crystal, space group, system, method, remark, result
Sc3GaO, "Pm-3m, #221", "nitrogen on the oxygen site (N(O)), 1/7 substitution", r2SCAN, -, density of states within about 0.4 eV of the Fermi level 0.588 states/eV per atom
HfTaW2Si2 (1 1 0) surface, "Fmm2, #42", film thickness 4.4 Å, PBEsol, -, work function 4.1 eV
ScIn2S4, "Imma, #74", "neutral indium vacancy (V(In)) (4-fold site), 28-atom supercell", r2SCAN, -, density of states within about 0.4 eV of the Fermi level 0.196 states/eV per atom
BaVAs2O8, "C2/m, #12", -, PBEsol, -, density of states within about 0.4 eV of the Fermi level 0.223 states/eV per atom; spin polarisation near the Fermi level 96.86 %; shear modulus (Hill average) 39.27 GPa; Young's modulus (Hill average) 96.18 GPa; largest spin moment on one atom 0.808 μB; Poisson's ratio (Hill average) 0.225
Ta4N5, "I4/m, #87", "phosphorus on the nitrogen site (P(N)) (4-fold site), 1/20 substitution", MACE-MPA-0 (machine-learned potential), -, substitution energy 1.3 eV
Ge2BiSb3Se8, "Pm, #6", -, r2SCAN+rVV10, -, density 6.076 g/cm³; mean distance to the nearest neighbour 2.740 Å; lattice constant a 6.946 Å; lattice constant b 4.006 Å; lattice constant c 13.47 Å; β of the conventional cell 99.95 °
KGaPo2, "I4/mcm, #140", "germanium on the gallium site (Ge(Ga)), 1/8 substitution", PBEsol, doubtful, substitution energy 0.6 eV
FeGeO3 clinopyroxene (1 1 0) surface, "C2/c, #15", film thickness 13.0 Å, r2SCAN, -, magnetic moment 0.8 μB/atom
In7PAsSb5, "P1, #1", "neutral antisite arsenic on the antimony sublattice (As(Sb)) (site 3 of 5), 28-atom supercell, referenced to the pure elements", r2SCAN, -, formation energy -0.2 eV
Ag2MnGeS4, "I-4, #82", "neutral copper at an interstitial site (Cu(i)), 32-atom supercell", PBEsol, doubtful, net spin moment of the cell 0.333 μB; largest spin moment on one atom 3.909 μB
Mg9In2Al, "P4/mmm, #123", "neutral nitrogen at an interstitial site (N(i)), 48-atom supercell", LDA, -, density of states within about 0.4 eV of the Fermi level 0.413 states/eV per atom
Ti4Cu3O12, Im-3, -, PBEsol+DMFT, -, largest lasting moment of a d shell in the paramagnet 0.258 μB; largest instantaneous moment of a d shell 0.849 μB
HfTaNb, "P3m1, #156", "vanadium on the niobium site, 1/9 substitution", PBEsol, -, substitution energy 0.3 eV
FrCdP, P4/nmm, "(100) surface, 15.7 Å film", HSE06, -, surface energy 0.4 J/m2
InGaAlP3, "Pm, #6", "neutral antisite indium on the aluminum sublattice (In(Al)) (site 2 of 2), 24-atom supercell, referenced to the pure elements", r2SCAN+SOC, -, formation energy 0.8 eV
Y2NiIn, "P4/mmm, #123", -, HSE06, doubtful, mean Fermi velocity 6.349 10⁵ m/s
CdZn4S2Se3, R3m, -, PBEsol, -, lowest optical phonon at the zone centre (negative if imaginary) 32.96 cm⁻¹
TiAuZn2, F-43m, "(110) surface, 6.6 Å film", rev-vdW-DF2, doubtful: it includes the strain energy of another functional's geometry, surface energy 1.5 J/m2
ε-InSe, "P-6m2, #187", "2D slab, 3-layer-thick film", SCAN, -, ionization potential 5.7 eV
SrZn3Ga, "I4mm, #107", -, WC, -, density of states within about 0.4 eV of the Fermi level 0.427 states/eV per atom
FrCuO, Cmcm, "F substituting for O, 8.33% F", HSE06, -, calculated widest gap near the Fermi level 1.683 eV; calculated gap between filled and empty levels 0.000 eV
Nb3VTe8, -, "Sb substituting for Te (next to 2 Nb and 1 V) in a sheet, 12.5% Sb", r2SCAN+rVV10, not the ground state; doubtful, work function 4.9 eV
BaSn2Ge2, "I4/mmm, #139", "strontium on the barium site (Sr(Ba)), 1/5 substitution", rev-vdW-DF2, doubtful: it includes the strain energy of another functional's geometry, substitution energy 0.5 eV
ordered Ta1.5Nb0.5CN, "P-6m2, #187", -, PBEsol, -, volume 11 Å³/atom
UCu2As2, P-3m1, "Sn substituting for As, 1 in 18", PBEsol, -, lattice constant a 4.021 Å; lattice constant c 6.474 Å; mean distance from the doped site to its 4 nearest neighbours 2.558 Å; change in volume per atom 1.001 %
La2ScPdO6, "C2/m, #12", "neutral hydrogen at an interstitial site (H(i)), 30-atom supercell, referenced to the pure elements", PBEsol, -, formation energy -0.4 eV
ordered Mg0.5Zn0.5SiO3 (0 0 1) surface, "C2/c, #15", film thickness 7.4 Å, r2SCAN, -, surface energy 1.5 J/m2
spinel ZnGa2O4, -, "selenium on the gallium site (Se(Ga)), 1/8 substitution", MACE-MPA-0 (machine-learned potential), -, substitution energy 4.8 eV
ScTiNi4Al2, "P4/mmm, #123", "zirconium on the titanium site (Zr(Ti)), 1/4 substitution", r2SCAN+SOC, -, density of states within about 0.4 eV of the Fermi level 0.646 states/eV per atom
CaBiO2I (1 0 0) surface, "I4mm, #107", film thickness 6.0 Å, r2SCAN, -, calculated band gap 0.9 eV
PdAgO3, "Cmmm, #65", "sulfur on the oxygen site (S(O)) (3-fold site), 1/18 substitution", r2SCAN, -, lattice constant a 7.320 Å; lattice constant b 10.61 Å; lattice constant c 3.125 Å; mean distance from the doped site to its 3 nearest neighbours 2.240 Å; change in volume per atom 3.094 %
Sc2TiB6, "P6/mmm, #191", -, PBEsol, -, density of states within about 0.2 eV of the Fermi level 0.268 states/eV per atom; shear modulus (Hill average) 227.3 GPa; Young's modulus (Hill average) 507.0 GPa; elastic constant C11 569.4 GPa; elastic constant C12 50.51 GPa; elastic constant C13 85.69 GPa